HSE06 hybrid DFT predicts that InAl3O6 (Cm) has a computed band gap of 5.12 eV.
DFT-LDA gives Zn₂PtTi₃ (P4mm, tetragonal) an average volume per atom of 14.8 A^3/atom.
r²SCAN+D3(BJ) predicts that Sn3SSe3Te2 (P3m1) has an average volume per atom of 27.7 A^3/atom.
PET-OMAD-S (machine-learned potential) gives K₂H₂S (I4/mmm, tetragonal) an average volume per atom of 19.6 A^3/atom.
HISS predicts that Sn₂Mg₂P₃As (C2, monoclinic) (+2.25% biaxial strain in the (001) plane, other dimensions held) has a computed lowest direct bandgap of 2.108 eV, a strain energy of 11.55 meV per atom and a mean biaxial stress (tension positive) of 3.117 GPa.
r2SCAN meta-GGA predicts that EuLaZn3In (P3m1) has a c13 of 31.20 GPa, a c33 of 48.74 GPa, a c44 of 22.85 GPa, a largest local magnetic moment (spin contribution) of 6.927 μ_B, a Poisson's ratio from the Hill-averaged bulk and shear moduli of 0.262 and a polycrystalline longitudinal elastic wave velocity vl of 3.409 km/s.
SCAN gives Mo4Ni3 (P6/mmm) an electronic DOS in a window of about ±0.2 eV centered on the Fermi energy of 1.104 states/eV per atom.
PET-OMat-S+D3(BJ) (machine-learned potential) predicts that TaCa₂N₃ (C2/c, monoclinic) (remark: without LO-TO splitting) has a highest phonon wavenumber at q = 0 (without LO–TO splitting) of 756 cm^-1.